r²SCAN gives Mg2ZrRh3 in P-3m1 a shortest Zr–Rh distance of 2.64 Å and a shortest Mg–Rh distance of 2.65 Å.
r2SCAN+U predicts that NiSnF6 in R-3 has a F 2p PDOS per atom integrated over occupied states of 5.6 and a F 2p-band center vs. VBM (occupied states) of -2.72 eV.
r2SCAN shifted to the HSE06 gap predicts that BaCaPa2O7 in I-4m2 has a direct absorption onset at α = 1 μm⁻¹ of 5.48 eV, a calculated onset–gap separation (E_onset − E_gap) of 0.43 eV, a direct absorption onset at α = 10 μm⁻¹ of 5.81 eV, an α_dir(589 nm) of 0.00 per μm and a theoretical maximum power conversion efficiency of a 0.5 μm thick solar cell from direct absorption of 0.0 %.
r²SCAN predicts that Sr2Ir5Zn12 in R-3m has a ρ × λ (worst axis) of 29.4 ×10⁻¹⁶ Ω m² and a transport spin polarization of 2 %.
r2SCAN+rVV10 predicts that C17H11Cl2N3Zn in P-1 has a shortest C–H distance of 1.08 Å, a shortest C–N distance of 1.32 Å, a minimum C–C interatomic distance of 1.36 Å, a shortest Zn–N distance of 2.03 Å and a shortest Zn–Cl distance of 2.20 Å.
r²SCAN gives Sr4Ir2In3 in C2/m a mean Bader charge on strontium atoms of 1.23 e, a mean Bader charge on iridium atoms of -1.71 e and a mean Bader charge on indium atoms of -0.50 e.
r2SCAN+rVV10 predicts that Rb3ThPu2Se6 in C2/m has a net magnetization of 0.9 μB/atom.
r²SCAN gives Zr3Al2 in P42/mnm a minimum Al–Al interatomic distance of 2.62 Å and a shortest Zr–Al distance of 2.80 Å.
r²SCAN predicts that ZrPt6Cu5 in Cmmm has a Bader volume averaged over Zr sites of 11.3 Å³, a Bader volume averaged over Pt sites of 17.7 Å³ and a Bader volume averaged over Cu sites of 10.6 Å³.
r²SCAN gives BaCuIn2Sn in I4mm an In 5p PDOS per atom integrated over occupied states of 2.2, a normalized first moment of the occupied In 5p projected density of states about EF of -2.93 eV, a Sn 5s PDOS per atom integrated over occupied states of 1.5, a normalized first moment of the occupied Sn 5s projected density of states about EF of -7.21 eV, a Sn 5p PDOS per atom integrated over occupied states of 3.2 and a normalized first moment of the occupied Sn 5p projected density of states about EF of -2.37 eV.
r²SCAN gives cubic Sr2Si in Fm-3m a Si 3p PDOS per atom integrated over occupied states of 4.5 and a Si 3p-band center vs. VBM (occupied states) of -0.63 eV.
r²SCAN gives K3BaAc2O6 in C2/m a net magnetization of 0.1 μB/atom.